Within HSE06@PBE, Sn2GeSiO8 (Imm2) (-3.6% biaxial strain in the (001) plane) is found to have a calculated lowest direct bandgap of 3.452 eV.
Within DFT-PBEsol, a sheet of CrNbTe4 (+4% biaxial strain in its plane) is found to have an average DOS within approximately ±0.2 eV of the Fermi level of 0.476 states/eV per atom, a spin polarization near the Fermi level of 1.26 % and a maximum site-projected spin moment of 2.636 μB.
Within rev-vdW-DF2, SnPb2Se2Te (P3m1, No. 156) (remark: doubtful: the gap is so narrow that the bands may be inverted) is found to have a harmonic average of the effective mass of holes over crystal directions of 0.090 m_0.
Within DFT (LDA), LaTi2SbO6 (Cm, No. 8) is found to have an average DOS within approximately ±0.2 eV of the Fermi level of 0.132 states/eV per atom.
A free-standing 2D crystal of GeSSe (biaxial strain ε∥ = -1.5%) was studied in DFT-HSE06 (remark: doubtful: the k-mesh, or the interpolation on it, may be too coarse), where its calculated VBM–CBM gap equals 0.38 eV.
NaAgBr2 (P4/mmm, No. 123) was studied in DFT-PBEsol, where its c13 equals 22.57 GPa, its c33 equals 63.08 GPa, its c44 equals 8.69 GPa, its ν (Hill average) equals 0.348, its polycrystalline longitudinal sound velocity equals 3.216 km/s and its aggregate shear-wave velocity VS equals 1.555 km/s.
c-zirconia (external pressure of 6 GPa) was studied in DFT-PBE, where its frequency of the lowest Γ-point optical mode (negative values denote imaginary frequencies) equals 247.4 cm^-1.
Within LAK, LiAlZr2O6 (Pmm2) is found to have a conduction-band effective mass of 0.55 m_0.